Computed values

DFT (r2SCAN) run on amorphous In-Zn oxide (In:Zn = 2:1), In atom (bonded to 4 O; 3.09 Å from the defect) at interstitial H (charge -1; as a hydroxyl; nearest metals Zn at 2.4 Å, Zn at 2.5 Å, Zn at 2.5 Å, Zn at 2.6 Å and In at 3.0 Å) (remark: not checked against measurements; a learned potential made the glass; it may ionize in a larger cell; metals trap two of the electrons, and in HSE06 such forms are almost never as stable as charge +1; without the cell's charged background, about 0.2 eV higher per unit of positive charge; with the core hole its sign may differ) finished: initial-state ΔBE(In 1s) vs. the In mean in the defect-free film = 0.29 eV, initial-state contribution to the In 1s binding energy shift, referenced to the same atom with no defect present = 0.01 eV
G0W0@ωB97X-D3(BJ)//ωB97X-D3(BJ) run on gaseous ZrCl3I, name: trichloroiodozirconium (remark: not checked against measurements) finished: vertical ionization energy from occupied level 7 (counted from the HOMO, degenerate levels as one) = 21.1 eV, vertical ionization energy from occupied level 8 (counted from the HOMO, degenerate levels as one) = 24.8 eV, vertical ionization energy from occupied level 9 (counted from the HOMO, degenerate levels as one) = 38.9 eV